First-principles data

A (001) film of Hf-Nb-Mo compound HfNb6Mo2 (about 9 Å thick, orientation given in the ordered crystal's axes, with vanadium in place of the outermost niobium) was studied in DFT-LDA, where its E_vac − EF equals 3.43 eV.
Within r²SCAN, tetragonal Y-Ru-Sn compound YRu4Sn6(001) (I-42m, No. 121) (14.7 Å thick film) is found to have an E_vac − EF of 4.73 eV.
φ-AgIn2(100) (10.2 Å thick film) was studied in BEEF-vdW, where its E_vac − EF equals 4.06 eV.
Within DFT-LDA, tetragonal Mo-Pt compound Mo5Pt4(110) (I4/mmm, No. 139) (5.9 Å thick film) is found to have an E_vac − EF of 4.48 eV.
The (100) surface of Zr2Rh2In (P4/mbm) (3.7 Å film) was studied in MGGAC, where its E_vac − EF equals 3.71 eV.
Within BLYP, orthorhombic Ca-Cu-In compound CaCuIn2(010) (Cmcm, No. 63) (16.0 Å thick film) is found to have an E_vac − EF of 2.68 eV.
Within GGA-PBEsol, γ-manganese selenide(10-10) (14.3 Å thick film) (remark: not the ground state) is found to have an E_vac − EF of 4.69 eV.
A (100) film of MgSnP (magnesium tin phosphide) (about 9 Å thick, orientation given in the ordered crystal's axes, with cadmium in place of the outermost magnesium) was studied in mTASK, where its E_vac − EF equals 3.51 eV.
orthorhombic triuranium octoxide(100) (Cmmm, No. 65) (10.4 Å thick film) was studied in PBEsol+U (remark: doubtful), where its E_vac − EF equals 5.70 eV.
Within HSE, hexagonal Sr-Mg-Al compound SrMgAl4(10-10) (P6/mmm, No. 191) (12.0 Å thick film) is found to have an E_vac − EF of 4.15 eV.
Within optB88-vdW, orthorhombic V-Cu compound V3Cu(010) (Cmmm, No. 65) (9.7 Å thick film) is found to have an E_vac − EF of 4.68 eV.
Within HSE, monoclinic Pt-Pd-Sn compound Pt2Pd2Sn(001) (C2/m, No. 12) (13.3 Å thick film) is found to have an E_vac − EF of 5.10 eV.
Within AM05, the (10-10) surface of hexagonal Ag5Se (silver selenide) (P-62m, No. 189) (8.7 Å thick film) (remark: doubtful) is found to have an E_vac − EF of 4.17 eV.
Within TM, rhombohedral La2SbSe(11-20) (R-3m, No. 166) (6.6 Å thick film) is found to have an E_vac − EF of 3.16 eV.
The (101) surface of MnFe2Ni3 (P4/nmm) (9.9 Å film) was studied in HSE, where its E_vac − EF equals 4.06 eV.
The (10-10) surface of trigonal HfZr2C3 (hafnium zirconium carbide) (P-3m1, No. 164) (11.4 Å thick film) was studied in HSE, where its E_vac − EF equals 3.57 eV.
tetragonal BaRh2GeP(100) (I4mm, No. 107) (8.0 Å thick film) was studied in DFT-LDA, where its E_vac − EF equals 4.10 eV.
Within r²SCAN, tetragonal V-Cr compound V8Cr(100) (I4/mmm, No. 139) (8.8 Å thick film) is found to have an E_vac − EF of 3.79 eV.
A (110) film of V-Pt compound VPt8 (thickness ≈ 12 Å, Au substituted for the outermost Pt) was studied in GGA-PBEsol, where its E_vac − EF equals 5.23 eV.
The (100) surface of Ti2Cu3Al (Cmmm) (4.1 Å film) was studied in r²SCAN (remark: doubtful), where its E_vac − EF equals 4.32 eV.
Within DFT-LDA, tetragonal Hf-Ru-Sn compound Hf4Ru5Sn(101) (P4/mmm, No. 123) (9.5 Å thick film) is found to have an E_vac − EF of 3.47 eV.
Within DFT-LDA, hexagonal Ca-Mg-Zn compound Ca2Mg3Zn(10-10) (P63/mmc, No. 194) (5.3 Å thick film) is found to have an E_vac − EF of 2.95 eV.
Within HSE, the (100) surface of monoclinic SrY4Se5 (strontium yttrium selenide) (C2/m, No. 12) (11.8 Å thick film) is found to have an E_vac − EF of 3.18 eV.
tetragonal Ti2CO(110) (I41/amd, No. 141) (9.0 Å thick film) was studied in vdW-DF2, where its E_vac − EF equals 3.14 eV.